Simulation summary

formula & system & theory & remark & result \\
\hline
Mg on Ga's site with added H near the interface of Al2O3 on GaN(0001) & Al$_{2}$O$_{3}$/GaN interface 1, gallium-polar (0001) orientation of the GaN, 6.2 Å into the GaN & HISS & one site in one model; not checked against measurements & passivation reaction energy (negative if exothermic) exchanging atoms with H2 molecules (Fermi level at mid-gap of GaN) -0.08 eV \\
C on Si's site with added H near the interface of pseudomorphic Si0.75Ge0.25 on Si(001) & z = 3.4 Å into Si, with z = 0 at interface 1 & HISS & one site in one model; not checked against measurements & passivation reaction energy (negative if exothermic) exchanging atoms with H2 molecules (Fermi level at mid-gap of Si0.75Ge0.25) 0.51 eV \\
N on Si's site with added H near the interface of nitrided SiO2 on Si(001) & z = 7.6 Å into Si, with z = 0 at interface 1 & HISS & one site in one model; the passivant doesn't stay bonded at the defect; not checked against measurements & passivation reaction energy (negative if exothermic) exchanging atoms with H2 molecules (Fermi level at mid-gap of Si) -0.75 eV \\
O dangling bond (backed by one Si) with added H near the interface of SiO2 on 3C-SiC(001) & 3.6 Å into the a-SiO$_{2}$ from interface 1 & HISS & one site in one model; a lower structure may be missing; the same calculation in HSE06 missed its lab check & passivation reaction energy (negative if exothermic) exchanging atoms with H2 molecules (Fermi level at mid-gap of 3C-SiC) -3.30 eV \\